{"compound": "In at the Σ17(410)[001] STGB in fcc Cu", "system": "solute swapped for a Cu atom 2.2 Å from the plane of the boundary, one per 0.79 nm² of boundary area", "method": "r2SCAN", "remark": "this method missed its lab check", "segregation energy from a substitutional site in bulk Cu (negative if bound) [eV]": -0.28}
{"compound": "Al at the Ta-terminated Cu(111)/B1-TaN(111) coincidence interface", "system": "0.72 nm² of interface per solute atom, surface cell ratio 13:9, relative rotation 13.9°, residual TaN strain -2.3% / -2.3%", "method": "RPBE", "remark": "not checked against measurements; an idealized interface, with no sites tried inside the TaN; the partner has distorted", "segregation energy from a substitutional site in bulk Cu (negative if bound) (most stable site) [eV]": -0.16}